formula	symmetry	theory	result
monoclinic CsMgFeH₇	C2	DFT (r2SCAN)	shear modulus G 17 GPa; tensile modulus 44 GPa
trigonal MnBr₂	P3̄m1	r²SCAN+U+rVV10	bulk modulus 29 GPa
tetragonal IrMoO₅	I4/mmm	r²SCAN+rVV10	calculated bandgap 0.00 eV
CuIrO3	P2/m	DFT (r2SCAN)	average volume per atom 11.0 Å^3/atom
CsZr3F13	R-3m	r²SCAN+rVV10	calculated bandgap 6.46 eV
monoclinic Mg₅B₂	C2/c	DFT (r2SCAN)	average volume per atom 16.2 Å^3/atom
orthorhombic Fe₂PdAl₃	Pmmm	DFT (r2SCAN)	magnetic moment 0.00 Bohr magnetons per atom
hexagonal Co₄SbTe₃	P6₃/mmc	DFT (r2SCAN)	site magnetic moment (max.) 1.66 μ_B; volume magnetization μ0M 0.41 T; unsigned degree of spin polarisation at EF 24 %; min(E_non-FM) − EFM 32 meV per magnetic atom
tetragonal Ba₂V₅As₅	I4/m	DFT-PBEsol	shear modulus G 31 GPa; tensile modulus 80 GPa
cubic Ti₅Cu₈Ga₃	Pm3̄m	DFT-PBEsol	bulk modulus 149 GPa
cubic Ca₄TiAs₄	P4̄3n	hybrid DFT (HSE06)	calculated minimum direct band gap 2.06 eV; calculated electronic band gap Eg with SOC included 2.03 eV
BeAlBO4	Pnma	hybrid DFT (HSE06)	calculated bandgap 8.04 eV